Simulation summary

a shorted capacitor of monoclinic (P21/c) Hf0.5Zr0.5O2 (001) between N-ended TiN(111) electrodes, 8 cation planes thick, ordered alloy, clamped to the polar phase's lattice, twofold axis a along the polar phase's long axis, rock-salt TiN strained to fit the film, abrupt single-domain model, at the wider of its two interfaces by r2SCAN+rVV10 (remark: not checked against measurements; an electrode reconstructed; the film reconstructed here) => areal number density of film Hf to electrode Ti contacts 5.0 per nm², shortest distance from a film hafnium atom to an electrode titanium atom 3.01 Å, mean contact distance between the film's hafnium and the electrode's titanium atoms 3.28 Å, areal number density of film Zr to electrode Ti contacts 2.5 per nm², shortest distance from a film zirconium atom to an electrode titanium atom 3.54 Å, mean contact distance between the film's zirconium and the electrode's titanium atoms 3.58 Å
single interstitial Sn atom in a-Ti47N33O20, relaxed from the largest voids, mean over sites by RPBE on r2SCAN geometries (remark: not checked against measurements; a learned potential made the glass) => E_sol (ref. bulk Sn) 2.14 eV
bare Mo(110), band of the symmetric Co-C stretch of CH bonded to two C and Co (one mode per cell) at the reacting site after the step CoCp(CO)2 → Co(C5H5)(CO)* + CO*, 1.1 nm² cell by r2SCAN+rVV10 (remark: not checked against measurements; the product may have lower forms) => IR intensity per cell with the field normal to the surface 0.8 km/mol
amorphous InGaZnO4 with 6.9 OH per nm², Ga atom (in C2H5Ga; bonded to C, and to 3 O of the surface) of the adsorbed product of the step O-H* + O-GaEt2* → (O)2GaEt* + C2H6 (earlier: GaEt3 binds at O-H and loses Et as C2H6), coverage 0.86 per nm² by r2SCAN ΔSCF on r2SCAN+rVV10 geometries (remark: its lab check passed, but had no case like this; one small patch, and a learned potential made the glass; the surface is metastable, as it has a lower form; the product may have lower forms) => Ga 2p3/2 binding energy shift relative to the substrate peak 0.38 eV, ΔBE_initial(Ga 2p3/2) vs. substrate peak 0.25 eV, final-state contribution to the Ga 2p3/2 core-level shift relative to the substrate peak 0.13 eV
pristine GaN (10-10) facet, Al atom (bonded to 3 Cl, and to 2 N and Ga of the surface) of intact adsorbed AlCl3, coverage 1.01 per nm² by HSE06 ΔSCF on r2SCAN+rVV10 geometries (remark: its lab check passed, but had no case like this; its calibration, in a metal, may not carry over; at best metastable, as a reacted form is lower) => Al 2p3/2 BE (vs. E_vac of the adsorbate-free surface, one-point calibration to experiment) 80.02 eV
cubic yttrium oxide, interstitial O, net spin 0 μB at charge +2 and 1 μB at charge +1 by HISS (remark: the host itself traps this carrier about as well; this method missed its lab check) => (2+/+) charge transition level above the VBM 0.94 eV, (2+/+) charge transition level below the CBM 5.48 eV
beta-Si3N4 in P63/m, Os on Si's site, charge -1, spin 1/2, about Cs symmetry, nucleus: N with 3 Si at 1.72 to 1.75 Å, 4.55 Å from the atom with the most spin, mean of 2 alike by hybrid DFT (HSE06) => PAW-sphere p spin population of the atom 0.005 electrons
β-gallium oxide, substitutional C impurity at the O site adjacent to a substitutional Mg impurity at the Ga site, charge +2, spin 1/2, on the O site with 3 Ga at a mean 1.91 Å and the Ga site with 6 O at a mean 2.00 Å, about C1 symmetry, nucleus: O with 1 C at 1.40 Å and 2 Ga at 1.95 to 2.05 Å, 1.4 Å from the atom with the most spin by PBEsol on HSE06 geometries => isotropic part of the ¹⁷O hyperfine tensor -22.1 MHz, ¹⁷O dipolar hyperfine coupling T (A∥ = a_iso + 2T) -16.0 MHz, ¹⁷O quadrupole coupling constant 8.04 MHz, ∫(ρ↑ − ρ↓) dV over the atom's Voronoi cell 0.095 electrons
amorphous InGaZnO_x (In/Ga/Zn molar ratio 5/1/6), Zn atom (bonded to 4 O at 1.96 to 2.06 Å), defect-free, quenched sample 6 by DFT (r2SCAN) (remark: such values missed their lab check; a learned potential made the glass) => ⁶⁷Zn quadrupolar coupling constant C_Q 20.6 MHz, quadrupolar asymmetry parameter ηQ 0.32
amorphous In-Zn oxide (In:Zn = 1:2), O atom (bonded to 2 In and 2 Zn; 2.77 Å from the defect) at interstitial H (charge -1; as a hydroxyl; nearest metals Zn at 2.5 Å, Zn at 2.5 Å, In at 2.7 Å, In at 2.9 Å and Zn at 3.0 Å) by DFT (r2SCAN) (remark: such values missed their lab check; a learned potential made the glass; it may ionize in a larger cell; metals trap two of the electrons, and in HSE06 such forms are almost never as stable as charge +1; includes a lasting rearrangement of the glass) => ¹⁷O quadrupole coupling constant (C_Q) -1.93 MHz, quadrupolar asymmetry parameter ηQ 0.38
clean (111) surface of gold, band of the rock of CH3 bonded to Si (mixed with the antisymmetric Si-C stretch of CH3 bonded to Si; the 2nd highest in wavenumber of 3 such; 2 modes per cell) at the reacting site after the step SiMe3(NMe2) → SiMe3* + NMe2*, 1.2 nm² cell by rev-vdW-DF2 (remark: such values missed their lab check in r2SCAN+rVV10; the real surface's full reconstruction is left out; the product may have lower forms) => mean harmonic wavenumber weighted by IR intensity 728 cm⁻¹
bond-breaking step CH3CH2OH* → CH2CH2OH* + hydrogen adatom on rhodium (111) with a preadsorbed CH2CHCH2 density of 3.0 nm⁻², 1.01 nm² cell by RPBE//rev-vdW-DF2 (remark: it binds differently on the clean surface) => TS energy shift, covered minus clean surface, gas-referenced 0.83 eV
bare Ag(111), ordered monolayer of the thiol C11H22S (R-SH → RS* + ½ H2, R = undec-10-enyl), 3.97 molecules per nm², 2 per cell by r2SCAN+rVV10 on rev-vdW-DF2 geometries (remark: not checked against measurements; without the metal adatoms that real thiolates bind) => reaction energy per molecule relative to the uncoated surface and gas-phase molecules (negative = favorable) -1.69 eV
CdTe (F-43m) with Cl on 6.25% of the Te sites (9.0×10²⁰ cm⁻³), periodic array of neutral dopants, at the undoped r2SCAN+rVV10 lattice, no spin-orbit coupling by TASK on r2SCAN geometries (remark: not checked against measurements; the sampled k-points may miss some valleys) => εF − εc for the undoped host with a jellium background at matched electron concentration 1.040 eV
A-lanthanum oxide, substitutional N impurity at the O site, net spin 0 μB at charge +5 and 1 μB at charge +4 by DD-r2SCAN (remark: an unsure charge correction; the host also self-traps holes; such values missed their lab check) => E_abs for hole photoemission to the valence band from q = +5 (vertical) 2.85 eV
carbon (C) in #227, substitutional Ru atom, charge +1, spin 1/2, about D2d symmetry, nucleus: C with 4 C at 1.51 to 1.56 Å, 2.58 Å from the atom with the most spin, mean of 8 alike by r2SCAN on HSE06 geometries (remark: not a gapped ground state in this method; in a test radical the isotropic part was over 25% off the all-electron value) => A_iso(¹³C) 4.62 MHz, dipolar ¹³C hyperfine coupling constant T (A∥ = a_iso + 2T) 0.87 MHz
the reaction Ni(dmap)2* → Ni(dmap)* + dmap* on Al/Ni-terminated NiAl(110) precovered with 11.0 H per nm², 1.64 nm² cell, dmap: 1-dimethylamino-2-propoxide by harmonic transition-state theory on optB88-vdW//rev-vdW-DF2 (remark: the same calculation in rev-vdW-DF2 missed its lab check on clean surfaces' barriers; the barrier may be far too high, as the path may not begin at the reactant's lowest pose; the saddle has no imaginary mode on a rigid slab; the surface itself rearranges; a lower path may have been missed; DFT didn't follow the whole path; may be too fast, as any rise to the separated fragments isn't counted) => log10 of the rate constant of the forward reaction in s⁻¹ at 200 °C 5.6, log10 of the rate constant of the forward reaction in s⁻¹ at 300 °C 6.8, log10 of the rate constant of the forward reaction in s⁻¹ at 400 °C 7.7
reaction HI* → H* + I* on Ir(111) precovered with 1.9 (Cp) per nm², 1.61 nm² cell by harmonic transition-state theory on r2SCAN+rVV10//rev-vdW-DF2 (remark: the same calculation in rev-vdW-DF2 missed its lab check on clean surfaces' barriers; the layer rearranges into a lower form than its reference; the layer has a lower arrangement that the search missed; counts from the reactant's rearranged layer; the top may be too high, as its layer is in a higher form than the reactant's; the saddle is mainly another motion than the bond's breaking) => log10 of the rate constant of the forward reaction in s⁻¹ at 200 °C 11.1, log10 of the rate constant of the forward reaction in s⁻¹ at 300 °C 11.3, log10 of the rate constant of the forward reaction in s⁻¹ at 400 °C 11.5
zircon-type hafnium silicate, substitutional N impurity at the O site adjacent to antisite Si on the Hf sublattice, charge -2, spin 1/2, about C1 symmetry, nucleus: O with 1 Si at 1.59 Å and 1 Hf at 2.07 Å, 2.81 Å from the atom with the most spin by DD-PBE0 on HSE06 geometries => isotropic part of the ¹⁷O hyperfine tensor -51.7 MHz, ¹⁷O dipolar hyperfine coupling T (A∥ = a_iso + 2T) -3.92 MHz, ¹⁷O quadrupole coupling constant -2.77 MHz, ∫(ρ↑ − ρ↓) dV over the atom's Voronoi cell 0.047 electrons
GeSe glass, reaction Ge-Se + HF → Ge-F + H-Se of one molecule with one Ge-Se bond, at the bond with the lowest transition state found by r2SCAN on r2SCAN+rVV10 geometries (remark: barely checked against measurements; a learned potential made the glass; probably about 0.2 eV too low, to judge by coupled cluster on molecules; the attacked bond doesn't fully break) => activation energy relative to the molecule's lowest-energy state next to the bond 0.57 eV
aqueous [In(C6H5N3)2(H2O)4]³⁺, octahedral, singlet, ligand bound by 2 ring N, protonated at ring N ×2; ligand, in any protonation state: benzotriazole by B3LYP-D4/C-PCM with no outer waters => shortest bond length from In to the ligand's ring N 2.211 Å, longest bond length from In to the ligand's ring N 2.217 Å, shortest In–O(aqua) bond length 2.219 Å, longest In–OH2 bond length 2.226 Å
a 4-atom In cluster on hydroxylated monoclinic HfO2(-111), with 2.3 terminal OH and 2.3 bridging OH per nm², unreacted with the surface by DFT (PBEsol) (remark: the same calculation in r2SCAN+rVV10 missed its lab check) => heaped or upright minus flat-lying energy difference -0.02 eV
bare Al(111), F atom (bonded to 2 Al of the surface; one of 2 alike) of the adsorbed product of the step WF5* → WF4* + F* (earlier: WF6 dissociates at its bond to F), coverage 0.91 per nm² by PBEsol ΔSCF on r2SCAN+rVV10 geometries (remark: its lab check passed, but had no case like this; not fully relaxed in its magnetic state; may be in another magnetic state; the product may have lower forms) => F 1s core-level binding energy (CLBE, Fermi-level reference, aligned to one measured peak) 685.94 eV
one Zr atom on a substrate-free 1T-PtS2 single layer with an isolated S vacancy in the upper atomic plane of S, where it lands from below by r2SCAN+rVV10 => net atomic charge of Zr from Bader analysis 1.63 e, Zr magnetic moment (Hirshfeld) 0.91 μB, total magnetic moment 4 μB, d_min(Zr–S) 2.36 Å, d_min(Zr–Pt) 3.02 Å
SiO2 on Si0.75Ge0.25(110) biaxially strained to the Si lattice constant, Si atom (bonded to 4 O at 1.59 to 1.63 Å; 3.4 Å from the defect's centre; 2.5 Å into the amorphous SiO2 from the interface) at interstitial H (charge -1; 0.1 Å into the Si0.75Ge0.25 from the interface) in a stack by PBEsol ΔSCF on HSE06 geometries (remark: atoms' shifts narrowly missed their lab check; one small model of the interface; the frozen core made Si's shifts 12% too large in test molecules; includes this model's interface dipole) => Si 2p core-level shift relative to the mean binding energy inside defect-free Si0.75Ge0.25 2.51 eV, initial-state component of the Si 2p binding-energy shift, referenced to the average peak position inside the pristine Si0.75Ge0.25 0.54 eV, screening part of ΔBE(Si 2p) vs. avg. BE inside defect-free Si0.75Ge0.25 1.97 eV
amorphous InGaZnO_x (In/Ga/Zn molar ratio 3/2/1), Ga atom (bonded to 4 O; 3.72 Å from the defect) at an O vacancy holding one H (charge -1; as H on metal; the missing O was bonded to 1 In, 1 Ga and 2 Zn; nearest metals Ga at 1.8 Å, Zn at 2.1 Å, In at 2.4 Å, Zn at 2.7 Å and Ga at 3.2 Å) by HSE06 on r2SCAN geometries (remark: such values missed their lab check; a learned potential made the glass; it may ionize in a larger cell; metals trap two of the electrons, and in HSE06 such forms are almost never as stable as charge +1) => ⁷¹Ga QCC (C_Q) 14.7 MHz
interstitial H near the Si(001)/Si2N2O interface, 5.6 Å into the Si from interface 1, bonded to 2 Si at charge +1, bonded to 1 Si at charge -1 by hybrid DFT (HSE06) (remark: one site in one model) => net spin magnetic moment in charge state +1 0.00 μB, shortest bond length of the H atom, to Si, charge state +1 1.597 Å, q_IAO(H), charge state +1 -0.13 e
(101) surface of α-cristobalite SiO2 with 4.9 Q³ silanols per nm², reaction O-Sn(tBu)(NMe2)2* + H2O → O-Sn(tBu)(NMe2)(OH)* + HNMe2 (co-reactant's ligand exchange; following O-H* + Sn(tBu)(NMe2)3 → O-Sn(tBu)(NMe2)2* + HNMe2; the grafted Sn is bonded to one O of the surface), 1.63 nm² cell by transition-state theory on HSE06-D3(BJ)//r2SCAN+rVV10 (remark: r2SCAN+rVV10 missed its lab check on barriers; the products lie above the transition state) => log10(r/s⁻¹) per free site from the gas at 1 Torr and 200 °C 4.8, log10(r/s⁻¹) per free site from the gas at 1 Torr and 300 °C 4.3, log10(r/s⁻¹) per free site from the gas at 1 Torr and 400 °C 3.9, log10 k for the surface reaction of the adsorbed reactant (k in s⁻¹, 100 °C) 7.2, log10 k for the surface reaction of the adsorbed reactant (k in s⁻¹, 200 °C) 8.2, log10 k for the surface reaction of the adsorbed reactant (k in s⁻¹, 300 °C) 8.8
gas-phase reaction Rh(hfac)(CO)2 + CH3OH → RhH(CH3O)(hfac)(CO)2, hfac: hexafluoroacetylacetonate by ωB97M-V//ωB97X-D3(BJ) => Eckart transmission coefficient for the highest-energy transition state at 100 °C 3, Eckart transmission coefficient for the highest-energy transition state at 200 °C 1.9, Eckart transmission coefficient for the highest-energy transition state at 300 °C 1.5, Eckart transmission coefficient for the highest-energy transition state at 400 °C 1.4
AlAs:Ge (F-43m, N_Ge = 6.8×10²⁰ cm⁻³, 3.12% of As sites), periodic array of neutral dopants, at the undoped r2SCAN lattice, no spin-orbit coupling by HSE06 on r2SCAN geometries (remark: not checked against measurements) => Fermi level position below the valence band maximum 0.102 eV, depth of the Fermi level below the CBM 2.024 eV
gaseous MgCpPh⁺, doublet, cation of: (cyclopentadienyl)(phenyl)magnesium by ωB97X-D3(BJ) => distance from the Mg centre to the nearest ligand C atom 2.255 Å, longest Mg–C distance from the central atom to a ligand 2.497 Å, C–Mg–Cp bond angle 148 degrees
otherwise adsorbate-free GaAs(110) surface, reaction PH3(g) + Cl* → PH2* + HCl(g) (exchange with a surface group; the molecule's H atom bonds to the surface group's Cl atom, and the rest of the molecule stays on the surface) at a surface Ga atom, a neighbouring As bears H, 1.35 nm² cell by r2SCAN+rVV10 (remark: not checked against measurements; a lower path may exist; the barrier may be largely the molecule's release from another site) => Ea (relative to the adsorbed state) 1.69 eV, TS energy vs. separated reactants 0.63 eV, energy barrier of the reverse surface reaction, from adsorbed products 0.00 eV, ΔE‡_overall, largest rise from any state to a subsequent one, desorption step included 2.09 eV